Within r²SCAN on HSE06 geometries, Hf on Si's site next to O on N's site in β-Si3N4 (space group P63/m) (charge 0, spin 1/2, on the N site with 3 Si at a mean 1.73 Å, about Cs symmetry, nucleus: Si with 4 N at 1.68 to 1.76 Å, 2.95 Å from the atom with the most spin, mean of 2 alike) (remark: this charge is never the stable one) is found to have an atomic spin population (Voronoi partitioning) of 0.073 electrons.

Dissolved Co in NiSi2 (space group Fm-3m) (rich limits set by the pure elements or spontaneous vacancies, ignoring other compounds) was studied in DFT (r2SCAN) (remark: not checked against measurements), where its equilibrium interstitial diffusion activation energy Q in the Ni-rich limit, measured from its lowest-energy site equals 4.69 eV and its equilibrium interstitial diffusion activation energy Q in the Si-rich limit, measured from its lowest-energy site equals 5.03 eV.

an unsupported (111) nanosheet comprising 6 cationic layers of m-Hf0.5Zr0.5O2 (P21/c) (alternating Hf/Zr cation planes, unpassivated, 1 Sr_Hf + 1 V_O per 49 Å² surface cell, dopants in the top cation layer) was studied in r²SCAN+rVV10 (remark: not checked against measurements), where its dopant solution energy (rocksalt SrO consumed, monoclinic HfO2 formed) equals -0.733 eV per Sr and its vacuum-level offset of the doped film minus that of the undoped film (dopant-side face relative to the opposite face) equals -0.43 eV.

An O atom (neighbours In at 2.06 Å (which has 5 O), In at 2.08 Å (5 O), In at 2.17 Å (4 O); 2.54 Å from the defect) at interstitial H (charge -1; as H on metal; nearest metals In at 1.9 Å, Zn at 2.0 Å, In at 2.2 Å, In at 3.0 Å and In at 3.4 Å) in non-crystalline In-Zn oxide of metal composition In:Zn = 1:1 was studied in LAK ΔSCF on r²SCAN geometries (remark: not checked against measurements; a learned potential made the glass; usually not the lowest form at this charge; includes a lasting rearrangement of the glass; without the cell's charged background, about 0.2 eV higher per unit of positive charge), where its O 1s core-level binding energy shift relative to the O average in the defect-free film equals -0.32 eV.

Within r²SCAN molecular dynamics, the recoil ejection of AlCl(OH2) from the surface of reconstructed OH-terminated amorphous Al2O3 surface with 3.6 HCl/nm² added (single-trajectory MD, 10.38 eV recoil of the whole AlCl(OH2) group along the outward surface normal, 3 Al-O bonds to the surface, Al 1.47 Å below the highest atom, 1.11 nm² cell, 0 K, departing fragment including ligands taken along by the kicked atoms and excluding any that broke off) (remark: may be off, as the trajectory didn't conserve energy well; a learned potential made the glass) is found to have an E_⊥ of the departing fragment at 141.47 fs of 0.55 eV, an E_⊥ of the departing fragment at 189.79 fs of 0.52 eV and an E_⊥ of the departing fragment at 247.18 fs of 0.20 eV.

A W atom (in F5W; bonded to 5 F, and to N of the surface) of the adsorbed product of the step WF6 → WF5* + F* on bare TiN(100) (coverage 0.86 per nm²) was studied in r²SCAN on r²SCAN+rVV10 geometries (remark: the program warned about the relaxation's electronic state; the product may have lower forms), where its W Bader charge (ground state) equals 2.43 e, its Q_Bader of W (final state, incl. core-hole charge) equals 2.13 e, its W atomic spin moment (ground state) equals 1.14 μ_B, its local spin moment m_s(W) with the core hole present equals 1.54 μ_B and its gain in QTAIM electron population of the adsorbate due to the core hole (exaggerates the charge transfer) equals 1.16.

As on Zn's site in ZnInGaO4 (space group R3m) (ordered model, charge +1, no free-carrier scattering, 1e20 defects/cm³, 300 K, relaxation-time approximation) was studied in PBEsol (partly with r²SCAN force constants) + T-matrix and Boltzmann transport (remark: the same calculation in r2SCAN missed its lab check on dopants that give free carriers; the defect's scattering is probably a little low; the real, disordered material conducts heat much less well; rough, as it relaxed to another structure than r2SCAN's; that move may be an artifact of one k-point), where its phonon mean free path at 50% cumulative thermal conductivity equals 100 nm.

W_Si antisite paired with an Si interstitial in WSi2 (tungsten silicide) (space group I4/mmm, no. 139) (lowest-energy configuration found) was studied in r²SCAN + dilute-defect thermodynamics (remark: not checked against measurements; may not be converged with the cell's size), where its E_f^eff (300 °C, stoichiometric) equals 9.80 eV, its apparent activation energy of defect formation at 300 °C for a 0.2 at.% Si excess equals 11.81 eV and its apparent activation energy of defect formation at 300 °C for a 0.2 at.% W excess equals 6.31 eV.

Within HISS, interstitial H near the Si2N2O/Si(001) interface (z = 0.1 Å into a-Si2N2O (z = 0 at interface 2), nearest bonded atoms 1 N at q = +1 and 1 Si at q = -1) (remark: one site in one model; a metastable level in HSE06; its depth differs with its charge; the same calculation in HSE06 missed its lab check) is found to have an ε(0/-1) − E_VBM, Si of 0.75 eV.

Within harmonic transition-state theory on optB88-vdW//rev-vdW-DF2, CH3CH(CH3)OH(a) → CH3CH(CH3)O(a) + H(a) on the Mo(110) surface with a preadsorbed fluorine density of 10.7 atoms/nm² (surface cell area 1.12 nm²) (remark: the same calculation in rev-vdW-DF2 missed its lab check on clean surfaces' barriers; the layer has a lower arrangement that the search missed; the barrier may be too high, as the path starts above the reactants' lowest state; any barrier to entering the layer is left out; may be too fast, as any rise to the separated fragments isn't counted) is found to have a log10(reaction probability per collision from the gas) at 300 °C, site blocking by the layer ignored of 0.0.

the Al(acac)(CH3)2* → Al(acac)(CH3)* + CH3* step on rhodium (100) (acac: acetylacetonate) was studied in r²SCAN+rVV10//rev-vdW-DF2 (remark: the same calculation in rev-vdW-DF2 missed its lab check; the top lies below the separated reactants or products), where its activation energy (E_a) relative to the adsorbed reactant state equals -0.02 eV and its transition-state level on the energy profile, with the gas-phase reactant as zero equals -3.00 eV.

Within PBEsol ΔSCF on r²SCAN+rVV10 geometries, a C atom (in C5H8O2; bonded to 3 H and C; one of 2 alike) of reacted acetylacetone (enol) (turned into C6H11O2 (with CH3 from the slab, on Si)) on amorphous SiO2 bearing 2.1 trimethylsiloxy (OSiMe3) groups and 2.1 OH per nm² (adsorption density 0.69 nm⁻²) (remark: not checked against measurements; one small patch, and a learned potential made the glass; the surface is metastable, as it has a lower form; other products may be lower) is found to have a core-level C 1s binding-energy shift relative to C bonded to 3 H and C in gaseous Hacac, a mean over 2 such atoms of -1.61 eV.

gaseous Mo(CO)2(NO) (name: dicarbonyl(nitrosyl)molybdenum) was studied in G0W0@ωB97X-D3(BJ)//ωB97X-D3(BJ) (remark: not checked against measurements), where its binding energy of occupied level 7, counted from the highest, with levels of like energy grouped equals 15.1 eV, its binding energy of occupied level 8, counted from the highest, with levels of like energy grouped equals 15.5 eV, its binding energy of occupied level 9, counted from the highest, with levels of like energy grouped equals 15.9 eV, its binding energy of occupied level 10, counted from the highest, with levels of like energy grouped equals 16.2 eV, its binding energy of occupied level 11, counted from the highest, with levels of like energy grouped equals 18.1 eV and its binding energy of occupied level 12, counted from the highest, with levels of like energy grouped equals 18.5 eV.

Within PBEsol on HSE06 geometries, an aluminum–boron defect pair (Al_Si–B_Si) in Si2N2O (disilicon dinitride oxide) (space group Cmc21, no. 36) (Q = 0, S = 1, ~C1) is found to have a total spin-up minus spin-down population of the Al atoms of 0.00 electrons, a total spin-up minus spin-down population of the B atoms of -0.01 electrons, a total spin-up minus spin-down population of the N atoms of 1.75 electrons, a total spin-up minus spin-down population of the O atoms of 0.24 electrons and a total spin-up minus spin-down population of the Si atoms of 0.02 electrons.

Paired Al and Li vacancies in LiAl3 (space group Pm-3m, no. 221) was studied in DFT (PBEsol) (remark: the same calculation in r2SCAN missed its lab check on diffusion in compounds; its lowest form is 2 × Li vacancy plus Li on Al's site), where its energy of the migration saddle point above the unreconstructed defect configuration equals 0.45 eV.

AlAs (F-43m) with Ge replacing 3.12% of the As atoms (6.8×10²⁰ cm⁻³) (periodically doped with neutral impurities, r2SCAN cell parameters from before doping, excluding SOC) was studied in DFT (r2SCAN) (remark: not checked against measurements; the mass is rough, as the band is strongly mixed), where its folding-corrected band slope dE/dk at the Fermi surface relative to the undoped band's equals 1.

The rearranged configuration of N initially on the Au site in AlAu (space group P21/m, no. 11) (started at Au 2e, first neighbor Al at 2.59 Å, monoclinic angle 92°) was studied in DFT (r2SCAN) (remark: not checked against measurements; a lower pair with a displaced host atom isn't counted; a host atom left its site as it relaxed), where its formation energy above that of the most favorable N site, at the Au-rich extreme where the formation energy of a native defect falls to zero equals 0.09 eV, its formation energy above that of the most favorable N site, at the Al-rich extreme where the formation energy of a native defect falls to zero equals 0.09 eV and its formation energy relative to the most stable N site, at the midpoint of the chemical potential range equals 0.09 eV.

Ti on Hf's site next to a vacancy of Hf in HfSiO4 (space group I41/amd) (in its lowest form at each charge) was studied in DD-r²SCAN (remark: not checked against measurements), where its ΔV_rel (q = -2, E_F = E_V) equals -0.2 Å3, its trace of the relaxation volume tensor for q = -2, E_F at the CBM equals -7.9 Å3, its strain derivative of the defect formation energy, dE_f/dε, for biaxial tension in the (001) plane, q = -2, E_F at the VBM equals 49 meV/%, its rate of change of the formation energy with uniaxial-stress tensile strain along [100], q = -2, Fermi energy at the valence band edge, lowest value over orientations equals -45 meV/% and its max. dE_f/dε over orientations (uniaxial stress ∥ [100], tensile ε > 0, q = -2, E_F = E_VBM) equals 92 meV/%.

Within DFT (r2SCAN), the recoil ejection of AlCl from the surface of initially bare Al(111), then modified (added Cl: 3.6 per nm²) (kick along the outward normal to the group fragment of 1 Al and 1 Cl as a whole with ligands that it shared with its neighbours, which has 8 Al-Al and 1 Cl-Al bonds to the surface and whose Al lies 3.55 Å below the highest atom, 0.83 nm² cell at 0 K) is found to have an average Al–Al bond distance to the substrate before the kick of 2.88 Å, an initial length of the Cl–Al bond to the surface of 2.28 Å, an Al-Cl bond length within the group before the kick of 2.51 Å, a total Bader charge of the group before recoil of -0.50 e, an atoms-in-molecules (AIM) charge on the kicked Al before the impulse of 0.37 e and a pre-recoil average Bader net charge of the aluminum atoms bonded to it of 0.18 e.

An ordered monolayer of the phosphonic acid C12H24F3O3P (R-PO(OH)2 → RPO3H* + ½ H2, R = 12,12,12-trifluorododecyl) on pristine Ir(111) (packing density 3.93 molecules/nm², 1 per supercell) was studied in r²SCAN+rVV10 on rev-vdW-DF2 geometries (remark: not checked against measurements), where its work function of the bare surface equals 5.63 eV.

Within r²SCAN-D4//ωB97X-D3(BJ), gaseous SeH(OSiMe3) (name: hydrido(trimethylsiloxo)selenium) (remark: not checked against measurements) is found to have an ionization energy without geometry relaxation of 8.63 eV, an ionization energy (adiabatic) of 8.05 eV, an adiabatic electron affinity EA_ad of 1.18 eV and an anion vertical electron detachment energy (VEDE) of 2.80 eV.

Si on Al's site near the interface of amorphous Al2O3 on amorphous SiO2 (4.9 Å into the amorphous Al2O3 from interface 2, at a site bonded to 5 O) was studied in hybrid DFT (HSE06) (remark: one site in one model; this method missed its lab check), where its isotropic O-17 hyperfine coupling constant of the atom with the largest spin density, charge state +2 equals -48.0 MHz.

An O atom (bonded to 2 In and 1 Ga at 1.86 to 2.10 Å) in amorphous In-Ga-Zn oxide (In:Ga:Zn = 1:4:1) (defect-free, quenched sample 8) was studied in DFT (r2SCAN) (remark: such values missed their lab check; a learned potential made the glass), where its NQCC C_Q for ¹⁷O equals 6.55 MHz and its quadrupolar asymmetry parameter η_Q equals 0.57.

Within TASK on r²SCAN geometries, InP (F-43m) with Ca replacing 3.12% of the In atoms (6.1×10²⁰ cm⁻³) (periodically repeated neutral impurity, at the pure host's r2SCAN+rVV10 lattice constants, SOC not included) (remark: the same calculation in HSE06 missed its lab check) is found to have a calculated doping-induced band gap change between the host-like band edges of 0.048 eV.

Cu (copper) (space group Fm-3m, no. 225) (fully relaxed (111)[1-10] shear deformation) was studied in DFT (r2SCAN), where its stored elastic energy under 1.4% shear deformation equals 0.3 meV/atom, its stored elastic energy under 3.5% shear deformation equals 1.6 meV/atom, its stored elastic energy under 7% shear deformation equals 6.2 meV/atom, its stored elastic energy under 10.5% shear deformation equals 12.7 meV/atom, its stored elastic energy under 12.2% shear deformation equals 16.3 meV/atom and its stored elastic energy under 14% shear deformation equals 20.0 meV/atom.

a single Pd atom adsorbed on bare Si(100) in the p(2×2) asymmetric-dimer reconstruction (before reaction with the surface) was studied in r²SCAN+rVV10 (remark: this method missed its lab check; an atom lies within the surface; the intact adatom is only metastable), where its adatom adsorption energy vs. free atom, sign chosen so that positive means bound equals 4.34 eV.

Oxygen hopping between interstitial positions in NbC (niobium(IV) carbide) (space group Fm-3m, no. 225) (in its stable configuration O displaces C and occupies its site, at the highest-energy transition state for 3D diffusion, O coordinated by 4 C and 3 Nb) was studied in DFT (r2SCAN), where its nearest O–C separation equals 1.80 Å, its nearest O–Nb separation equals 2.05 Å, its distance from O to the nearest ideal C lattice site equals 1.54 Å and its jump length of O equals 1.00 Å.

Within DFT (r2SCAN), magnesium- and zirconium-codoped wurtzite AlN, with 8.33% and 8.33% of cation sites occupied, respectively (-2% biaxially strained (0001) film, disorder represented by a single Al40Mg4Zr4N48 SQS, concerted polarization flip through the flat-layered hexagonal structure) (remark: the same calculation in r2SCAN+rVV10 missed its lab check; real films switch at far lower fields) is found to have an intrinsic E_c from the steepest slope of the path (forward) of 38.3 MV/cm and a homogeneous-switching coercive field from the path's steepest slope, backward of 37.8 MV/cm.

Within RPBE//rev-vdW-DF2, the surface step Si2H6* + F* → SiH3SiH2* + HF* on ZrSi2(021) (Si termination, cell setting c < a < b) (remark: not checked against measurements; a pose with a barely broken bond is lower) is found to have a reaction energy at infinite separation of the adsorbed species of 0.14 eV.

Within ωB97X-D3(BJ), gaseous Ru(CH3)2F3 is found to have an electric dipole magnitude of 4.27 D.

Co (cobalt metal) (space group P63/mmc, no. 194) (under uniaxial tension along [0001], all other stress components relaxed) was studied in DFT (PBEsol) (remark: past the first instability in PBEsol), where its lowest vibrational frequency of a small supercell strained 12.5% in tension (rigid translations removed, imaginary shown as negative) equals -2.07 THz and its lowest vibrational frequency of a small supercell strained 20% in tension (rigid translations removed, imaginary shown as negative) equals -3.92 THz.

the gas-phase oxidative addition IrCp + NH3 → IrH(NH2)Cp was studied in PW6B95-D3(BJ)//ωB97X-D3(BJ) (remark: the same calculation in ωB97M-V missed its lab check on activation energies; strong spin-orbit coupling is left out), where its activation enthalpy at 298 K relative to the separated reactants on the triplet surface equals -72.8 kJ/mol.